{"formula": "MoSi6W2", "sg": "Fmmm", "case": "neutral vacant Si site (next to 1 Mo, 5 Si and 4 W), 27-atom cell, from the pure elements", "xc": "PET-OMat-S (machine-learned potential)", "energy of formation [eV]": 2.29}
{"formula": "MoSe3TeW", "sg": "P3m1", "case": "neutral Se on the Te site (next to 3 W), 36-atom cell, from the pure elements", "xc": "rSCAN", "remark": "doubtful: it includes the strain energy of another functional's geometry", "energy of formation [eV]": -1.01}
{"formula": "AlCu(110)", "sg": "P4/mmm", "case": "9.8 Å film", "xc": "PBE", "calculated energy band gap [eV]": 0.00, "experimental value": "bulk AlCu (body-centered orthorhombic): band gap 0 eV (metallic, no gap)"}
{"formula": "Bi2Sn3", "sg": "P-3m1", "xc": "r²SCAN+SOC", "remark": "doubtful", "DOS near E_F (about ±0.2 eV) [states/eV per atom]": 0.442}
{"formula": "wurtzite InN", "sg": "P63mc", "case": "C substituting for N, 5.56% C", "xc": "PBE", "remark": "doubtful", "cell spin magnetic moment [Bohr magnetons]": 0.356, "maximum local spin moment [Bohr magnetons]": 0.063}
{"formula": "cristobalite-like boron phosphate", "case": "neutral vacant P site, 30-atom cell", "xc": "LDA", "cell spin magnetic moment [Bohr magnetons]": 1, "maximum local spin moment [Bohr magnetons]": 0.191}
{"formula": "Au2CuSn3", "sg": "P-3m1", "case": "Pb-on-Sn substitution (site 1 of 3), 1 in 18", "xc": "PBE", "DOS near E_F (about ±0.4 eV) [states/eV per atom]": 0.325}
{"formula": "ordered Mg0.2Zn0.8S(11-20)", "sg": "R3m", "case": "7.8 Å film", "xc": "PBE", "calculated energy band gap [eV]": 2.68}
{"formula": "magnesium cobalt sulfide", "sg": "Fd-3m", "case": "As-on-S substitution, 1 in 16", "xc": "PBEsol", "cell length a [Å]": 9.697, "average distance from the dopant site to its 4 nearest neighbors [Å]": 2.387, "change in cell volume per atom [%]": 0.987}
{"formula": "SbSe4V", "sg": "P2/m", "xc": "PBE+D3(BJ)", "cell length a [Å]": 5.600, "b lattice parameter [Å]": 3.598, "lattice parameter c [Å]": 6.690, "density [g cm⁻³]": 6.023, "mean nearest-neighbour distance [Å]": 2.540, "angle β between the conventional lattice vectors a and c [°]": 92.29}
{"formula": "α-TiO", "sg": "C2/m", "case": "(100) surface, 14.1 Å film", "xc": "r²SCAN", "DOS near E_F (about ±0.2 eV) [states/eV per atom]": 0.407}
{"formula": "TaW3S6Te2", "sg": "P3m1", "case": "I substituting for Te (9-fold site), 1 in 6", "xc": "r²SCAN+D3(BJ)", "substitutional energy [eV]": -0.35}
{"formula": "AlCuNi(11-20)", "sg": "P3m1", "case": "5.3 Å film", "xc": "PBEsol", "electron work function [eV]": 4.34}
{"formula": "GeN4Si2", "sg": "P21/m", "xc": "SCAN", "calculated energy band gap [eV]": 4.07}
{"formula": "ordered Sc0.8Al0.2N", "sg": "C2/m", "case": "neutral vacant N site (next to 2 Al and 4 Sc), 30-atom cell, from the pure elements", "xc": "TPSS", "remark": "doubtful: it includes the strain energy of another functional's geometry", "energy of formation [eV]": 3.27}
{"formula": "ordered Al0.5Ga0.5As", "sg": "Cm", "xc": "PET-OMAD-S (machine-learned potential)", "average volume per atom [A^3/atom]": 22.8}
{"formula": "In2PbSn", "sg": "I-42d", "xc": "MACE-MPA-0 (machine-learned potential)", "remark": "doubtful: the cell and its end members may not have kept one structure", "alloy formation enthalpy from the I-4m2 parent compounds InSn and InPb [meV atom⁻¹]": -2.125}
{"formula": "zinc-blende GaN", "sg": "F-43m", "case": "(110) surface, 7.9 Å film", "xc": "PBE", "electron affinity χ [eV]": 4.00, "experimental value": "GaN (P63mc): electron affinity 4.11 eV (n-type)"}
{"formula": "Co2Fe3Ni7", "sg": "Pmm2", "case": "Pt-on-Ni substitution (site 4 of 7), 14.3% Pt", "xc": "r²SCAN+rVV10", "DOS near E_F (about ±0.4 eV) [states/eV per atom]": 0.584, "spin polarisation near the Fermi level [%]": -50.53, "cell spin magnetic moment [Bohr magnetons]": 16.94, "maximum local spin moment [Bohr magnetons]": 3.178}
{"formula": "ordered Hf0.5Ti0.5O2(100)", "sg": "C2/m", "case": "15.4 Å film", "xc": "r²SCAN+rVV10", "surface energy γ [J/m²]": 1.27}
{"formula": "GeSSe", "sg": "P3m1", "case": "atomically thin sheet, 1 layer", "xc": "HSE06", "calculated energy band gap [eV]": 0.75}
{"formula": "double perovskite AgBa2IO6", "case": "Te-on-I substitution, 1 in 4", "xc": "PBEsol", "substitutional energy [eV]": -1.76}
{"formula": "ordered Sn0.5Ge0.5Sb", "sg": "R3m", "xc": "PBE", "DOS near E_F (about ±0.2 eV) [states/eV per atom]": 0.387}
{"formula": "Ge4Se2SnTe3", "sg": "Cm", "case": "Bi-on-Se substitution (site 2 of 2), 1 in 6", "xc": "PBEsol", "calculated HOMO-LUMO energy gap ΔE_HL [eV]": 0.000}